Calculated properties

* cubic LiNiSb (P-43m): DFT-r2SCAN heat of formation -0.4 eV atom⁻¹
* tetragonal CaCuN (P4/mmm): DFT-r2SCAN heat of formation -0.6 eV atom⁻¹